Computed values

Compound	Space group	Case	Functional	Result
HfTiRhCu₃	P4mm	-	PBEsol+DMFT	largest lasting moment of a d shell in the paramagnet 0.315 μB; largest instantaneous moment of a d shell 1.653 μB; mass enhancement of the quasiparticles 1.249
V₆Cr₅Zn	Immm	-	DFT (PBEsol)	density of states within about 0.4 eV of the Fermi level 0.923 states/eV per atom; shear modulus (Hill average) 65.08 GPa; Young's modulus (Hill average) 177.9 GPa; Poisson's ratio (Hill average) 0.367; longitudinal speed of sound in a polycrystal 6.558 km/s; transverse speed of sound in a polycrystal 3.006 km/s
MoS2	R-3m	on the lattice of NbS2	r2SCAN-L	density of states within about 0.2 eV of the Fermi level 0.468 states/eV per atom; mean Fermi velocity 2.979 10⁵ m/s
Mg₂La₃Sn	Cmmm	-1.2% uniaxial strain along [010]	r2SCAN meta-GGA	density of states within about 0.2 eV of the Fermi level 0.908 states/eV per atom; energy relative to the unstrained cell 0.658 meV/atom; uniaxial stress, positive in tension -0.505 GPa